Relaxed structures from a DFT study of Ca on Y's site next to interstitial H in Y2O3 (Ia-3)

They can include metastable forms and reference structures, such as a clean host or a free molecule. Learned potentials proposed many of the starting structures, and made any amorphous part.

A periodic cell (CaHO96Y63, charge +1, net moment 1 μB), relaxed in HSEsol:
161
Lattice="0 -10.511 -10.511 10.511 0 10.511 -10.511 -10.511 0" pbc="T T T"
O -1.579 -11.75 -9.373
O -4.07 -14.177 -9.241
O -6.47 -16.968 -8.97
Y -2.626 -13.054 -7.962
Y -7.87 -18.388 -7.875
Y -0.33 -10.488 -7.878
Ca -5 -15.743 -7.842
O -6.502 -14.547 -6.78
O -4.016 -11.656 -6.848
O 1.267 -9.349 -6.843
O -6.402 -19.438 -6.517
O -4.059 -17.384 -6.525
O -1.172 -12.1 -6.527
O -8.907 -17.023 -6.406
O -1.584 -9.242 -6.402
O -3.489 -14.358 -6.17
Y -5.353 -13.052 -5.563
Y 0.006 -7.874 -5.59
H -2.87 -14.008 -5.482
Y -2.631 -10.839 -5.258
Y 2.628 -10.168 -5.253
Y -2.593 -16.28 -5.231
Y -7.88 -15.416 -5.249
Y -5.264 -18.405 -4.914
Y 0.005 -13.127 -4.925
O -1.667 -14.495 -4.192
O -3.661 -19.767 -4.107
O -6.843 -17.024 -4.104
O 1.587 -11.772 -4.108
O -3.666 -9.245 -4.1
O -1.137 -17.386 -3.991
O -6.416 -14.156 -3.969
O -4.101 -12.101 -3.998
O 1.151 -8.919 -3.992
O -1.152 -6.846 -3.965
O -3.993 -16.951 -3.651
O -9.258 -14.623 -3.655
O 1.234 -14.61 -3.673
O -1.266 -11.664 -3.67
O 3.992 -9.357 -3.661
Y -2.63 -18.421 -2.605
Y -5.598 -15.769 -2.624
Y -0.344 -15.772 -2.629
Y -7.892 -13.143 -2.612
Y -2.633 -13.131 -2.616
Y 2.621 -13.14 -2.629
Y -4.919 -10.515 -2.631
Y 0.338 -10.508 -2.628
Y 5.592 -10.514 -2.626
Y -2.645 -7.885 -2.623
Y 2.621 -7.881 -2.626
Y -0.341 -5.246 -2.63
O -1.255 -19.875 -1.584
O 1.255 -16.905 -1.598
O -3.992 -14.618 -1.595
O -6.519 -11.665 -1.59
O 3.991 -11.669 -1.593
O -1.269 -9.354 -1.587
O 1.236 -6.412 -1.585
O -1.147 -14.179 -1.287
O -9.363 -12.098 -1.258
O 1.148 -12.102 -1.266
O -4.114 -8.939 -1.266
O 6.403 -8.922 -1.26
O 4.097 -6.847 -1.263
O -1.138 -3.645 -1.265
O -1.589 -17.033 -1.156
O 3.665 -14.509 -1.155
O -3.666 -11.778 -1.154
O -6.849 -14.511 -1.146
O 6.848 -11.77 -1.141
O 1.585 -9.248 -1.147
O -1.648 -6.516 -1.079
Y 0.009 -18.391 -0.339
Y -5.258 -13.146 -0.341
Y 5.248 -13.14 -0.34
Y -0.002 -7.893 -0.327
Y 2.641 -16.115 -0.003
Y -2.628 -15.428 -0.003
Y -7.888 -10.865 -0.001
Y 2.627 -10.855 -0.005
Y -2.629 -10.178 -0.002
Y 7.881 -10.153 -0.002
Y 2.624 -5.603 0
Y -2.599 -4.799 -0.028
Y 0.006 -13.149 0.335
Y -5.334 -7.96 0.302
Y 5.253 -7.876 0.343
Y 0.028 -2.614 0.352
O -3.566 -6.597 0.974
O -1.588 -11.784 1.144
O 3.661 -9.244 1.144
O 6.85 -6.517 1.149
O 1.604 -14.51 1.152
O -6.869 -9.277 1.158
O 1.593 -3.996 1.151
O 1.17 -17.358 1.263
O -4.101 -14.179 1.26
O -6.408 -12.111 1.261
O 4.108 -12.1 1.263
O -1.156 -8.939 1.272
O 9.366 -8.91 1.266
O 1.146 -6.846 1.264
O -1.256 -14.623 1.58
O 1.264 -11.672 1.583
O -4.007 -9.359 1.582
O 6.519 -9.355 1.594
O 3.994 -6.403 1.589
O -1.255 -4.062 1.606
O 1.263 -1.151 1.6
Y 0.348 -15.768 2.628
Y -2.625 -13.149 2.625
Y 2.629 -13.143 2.622
Y -5.604 -10.528 2.634
Y -0.331 -10.539 2.623
Y 4.902 -10.49 2.617
Y 2.632 -7.876 2.622
Y 7.886 -7.875 2.631
Y 0.34 -5.253 2.627
Y 5.601 -5.256 2.628
Y 2.634 -2.634 2.63
Y -2.613 -7.964 2.676
O -1.248 -6.455 3.644
O -3.991 -11.666 3.66
O 1.263 -9.362 3.655
O 9.256 -6.401 3.676
O 3.994 -4.108 3.665
O 1.154 -14.176 3.993
O -1.148 -12.112 3.991
O 4.1 -8.907 3.993
O 6.411 -6.845 3.996
O 1.149 -3.661 3.99
O 3.633 -11.737 4.096
O -1.583 -9.269 4.112
O 1.593 -6.515 4.102
O 6.849 -3.995 4.107
O 3.663 -1.266 4.107
Y 0.034 -7.905 4.898
Y 5.254 -2.634 4.912
Y -2.63 -10.867 5.258
Y 2.621 -10.153 5.259
Y 7.883 -5.596 5.26
Y 2.624 -4.908 5.253
Y 0.004 -13.138 5.597
Y 5.253 -7.877 5.597
O 1.599 -11.775 6.41
O 3.66 -6.512 6.4
O 8.921 -3.99 6.411
O 1.148 -8.922 6.515
O 4.095 -3.663 6.516
O 6.404 -1.591 6.517
O -1.257 -11.657 6.843
O 3.992 -9.358 6.846
O 6.516 -6.404 6.851
Y 0.347 -10.511 7.884
Y 2.619 -7.877 7.87
Y 4.911 -5.251 7.877
Y 7.881 -2.607 7.869
O 6.518 -4.08 8.906
O 4.096 -6.862 9.226
O 1.599 -9.245 9.357

A periodic cell (CaHO96Y63), relaxed in HSEsol:
161
Lattice="0 -10.511 -10.511 10.511 0 10.511 -10.511 -10.511 0" pbc="T T T"
O -1.52 -11.721 -9.425
O -4.168 -14.238 -9.247
O -6.507 -16.905 -8.909
Ca -2.633 -13.052 -7.981
Y -7.888 -18.4 -7.88
Y -4.933 -15.785 -7.915
Y -0.346 -10.519 -7.887
O -6.46 -14.586 -6.828
O -4.059 -11.611 -6.781
O 1.266 -9.351 -6.848
O -6.401 -19.425 -6.517
O -4.101 -17.324 -6.505
O -1.138 -12.058 -6.492
O -8.91 -17.021 -6.409
O -1.594 -9.229 -6.406
O -3.567 -14.414 -6.194
H -2.905 -13.991 -5.606
Y -5.341 -13.037 -5.571
Y -0.002 -7.879 -5.602
Y -7.877 -15.416 -5.253
Y -2.629 -10.845 -5.273
Y 2.623 -10.167 -5.257
Y -2.592 -16.265 -5.203
Y -5.268 -18.406 -4.9
Y -0.004 -13.118 -4.934
O -1.661 -14.5 -4.186
O -3.663 -19.765 -4.104
O -6.844 -17.023 -4.105
O 1.59 -11.769 -4.108
O -3.669 -9.246 -4.095
O -1.138 -17.389 -3.974
O -6.42 -14.16 -3.983
O -4.107 -12.11 -3.98
O 1.149 -8.915 -3.995
O -1.155 -6.847 -3.994
O -9.249 -14.62 -3.667
O 1.239 -14.614 -3.667
O 3.991 -9.359 -3.663
O -3.996 -16.956 -3.634
O -1.266 -11.671 -3.648
Y -2.635 -18.425 -2.593
Y -5.601 -15.764 -2.624
Y -0.341 -15.769 -2.626
Y -7.895 -13.141 -2.611
Y -2.632 -13.129 -2.62
Y 2.619 -13.139 -2.63
Y -4.911 -10.506 -2.622
Y 0.338 -10.509 -2.63
Y 5.593 -10.523 -2.623
Y -2.629 -7.879 -2.628
Y 2.621 -7.88 -2.625
Y -0.351 -5.253 -2.626
O -1.258 -19.874 -1.583
O 1.256 -16.908 -1.596
O -3.993 -14.618 -1.592
O -6.516 -11.664 -1.589
O 3.984 -11.665 -1.595
O -1.264 -9.358 -1.591
O 1.259 -6.404 -1.592
O -1.147 -14.181 -1.282
O -9.355 -12.102 -1.256
O 1.145 -12.101 -1.264
O -4.105 -8.921 -1.257
O 6.396 -8.927 -1.26
O 4.103 -6.845 -1.264
O -1.152 -3.66 -1.274
O -1.591 -17.03 -1.151
O 3.653 -14.506 -1.155
O 1.588 -9.246 -1.154
O -1.598 -6.517 -1.15
O -6.845 -14.508 -1.148
O -3.662 -11.774 -1.148
O 6.839 -11.776 -1.143
Y 0 -18.395 -0.336
Y 5.253 -13.151 -0.335
Y -5.257 -13.14 -0.342
Y -0.004 -7.877 -0.345
Y 2.627 -16.109 -0.006
Y -2.63 -15.426 0
Y -7.884 -10.858 0.008
Y 2.627 -10.851 -0.004
Y -2.625 -10.17 -0.002
Y 7.89 -10.171 0.01
Y 2.625 -5.6 0.005
Y -2.63 -4.907 0.016
Y -0.001 -13.14 0.337
Y -5.254 -7.893 0.34
Y 5.252 -7.882 0.344
Y -0.006 -2.635 0.351
O 1.594 -14.505 1.146
O -1.591 -11.777 1.147
O 3.654 -9.239 1.144
O 6.844 -6.513 1.147
O -6.845 -9.246 1.154
O -3.667 -6.539 1.158
O 1.612 -3.997 1.16
O 1.162 -17.354 1.26
O -4.102 -14.175 1.261
O -6.398 -12.102 1.264
O 4.101 -12.094 1.261
O -1.152 -8.922 1.263
O 9.357 -8.891 1.266
O 1.146 -6.846 1.262
O -1.24 -4.14 1.545
O -1.258 -14.616 1.583
O 1.259 -11.668 1.587
O -3.993 -9.368 1.593
O 6.514 -9.355 1.593
O 3.993 -6.405 1.593
O 1.283 -1.151 1.606
Y 0.346 -15.765 2.628
Y -2.629 -13.143 2.627
Y 2.628 -13.137 2.609
Y -5.599 -10.517 2.631
Y -0.346 -10.52 2.625
Y 4.908 -10.496 2.63
Y -2.624 -7.897 2.617
Y 2.625 -7.875 2.624
Y 7.883 -7.879 2.628
Y 5.598 -5.255 2.629
Y 0.328 -5.243 2.619
Y 2.629 -2.631 2.629
O -3.992 -11.665 3.663
O 1.255 -9.361 3.659
O -1.256 -6.44 3.672
O 9.252 -6.394 3.664
O 3.997 -4.109 3.671
O 1.168 -14.175 3.99
O -1.147 -12.11 3.992
O 4.092 -8.909 3.998
O 6.403 -6.844 3.996
O 1.154 -3.664 3.994
O 3.604 -11.752 4.095
O -1.596 -9.257 4.104
O 1.591 -6.522 4.109
O 6.848 -3.993 4.103
O 3.668 -1.259 4.11
Y 0.019 -7.904 4.901
Y 5.254 -2.631 4.915
Y -2.628 -10.862 5.259
Y 2.614 -10.151 5.262
Y 7.882 -5.597 5.257
Y 2.62 -4.912 5.254
Y 0.004 -13.139 5.6
Y 5.255 -7.882 5.6
O 1.595 -11.772 6.414
O 3.659 -6.518 6.412
O 8.919 -3.99 6.402
O 1.149 -8.92 6.524
O 4.095 -3.663 6.518
O 6.405 -1.593 6.518
O -1.258 -11.661 6.847
O 6.513 -6.404 6.848
O 3.992 -9.362 6.852
Y 0.345 -10.518 7.895
Y 2.628 -7.884 7.887
Y 4.91 -5.252 7.883
Y 7.883 -2.629 7.891
O 6.512 -4.099 8.912
O 4.102 -6.848 9.255
O 1.594 -9.246 9.367
